## amorphous InGaZnO₄ cooled from the melt at 270 K/ps, Ga atom (bonded to 4 O; 3.99 Å from the defect) at an O vacancy (charge 0; the missing O was bonded to 2 In and 2 Zn; nearest metals Zn at 1.7 Å, In at 1.9 Å, In at 2.1 Å, Zn at 2.6 Å and Zn at 3.2 Å)
HSE06 on r2SCAN geometries results
remark: such values missed their lab check; a learned potential made the glass
⁷¹Ga quadrupole coupling C_Q (eQV_zz/h): 14.6 MHz